At the DFT (PBEsol) level, sulfur interstitial at a 71° mixed dislocation with Burgers vector b = 1/2⟨111⟩ in Mo (molybdenum) [Im-3m] (dislocation with b = 1/2⟨111⟩ lying along ⟨111⟩ in the (110) slip plane, defect–image distance 8.1 Å along the line) shows a distance between S and its closest neighboring atom at the core of 2.26 angstrom, a q_Löwdin(S) at the dislocation core of 0.11 e, a distance from the dislocation core center to the most stable site of 1.5 angstrom and an excess Voronoi volume of its most stable site in the clean dislocation core of 6.3 %.
At the r2SCAN meta-GGA level, sulfur interstitial at the 30° Shockley partial in Si (elemental silicon) [Fd-3m] (Burgers vector 1/6⟨112⟩, line along ⟨110⟩, glide plane (111), core structure: glide set, with its core atoms paired along the line, one defect per 15.4 Å of line) shows a dNN(S), bulk, q = 0 of 2.1 angstrom, a net charge on the sulfur atom from Löwdin population analysis, for the bulk defect with total charge 0 of -0.22 e and a relaxation volume in the bulk, charge state 0 of 18.8 Å³.
According to r2SCAN meta-GGA, S on C's site at the C core of the basal 30° Shockley partial in SiC [P63mc] (4H polytype, Burgers vector 1/3⟨1-100⟩, line along ⟨11-20⟩, glide plane (0001), core structure: glide set, with its core atoms paired along the line, one defect per 12.3 Å of line) has a S nearest-neighbour distance at the dislocation core (q = 0) of 2.08 angstrom, a Löwdin charge on S at the dislocation core in charge state 0 of -0.10 e, a distance of the lowest-energy site from the dislocation core centre, charge state 0 of 0.5 angstrom and a ΔV/V (Voronoi) of its most favorable site in the clean core (q = 0) of -3.6 %.
According to r2SCAN meta-GGA, S on As's site at the Ga core of the 30° Shockley partial in GaAs [F-43m] (Burgers vector 1/6⟨112⟩, line along ⟨110⟩, glide plane (111), core structure: glide set, with its core atoms paired along the line, one defect per 16.0 Å of line) has a dNN(S), bulk, q = +1 of 2.49 angstrom and a net charge on the sulfur atom from Löwdin population analysis, for the bulk defect with total charge +1 of -0.10 e.
According to DFT (PBEsol), S interstitial at a prismatic ⟨a⟩ edge dislocation in Ru (elemental ruthenium) [P6_3/mmc] (Burgers vector b = 1/3⟨11-20⟩, dislocation line ∥ [0001], glide plane (1-100), defect spacing along the line 8.5 Å) has a dNN(S) in the bulk of 2.09 angstrom and a q_Löwdin(S), bulk of 0.46 e.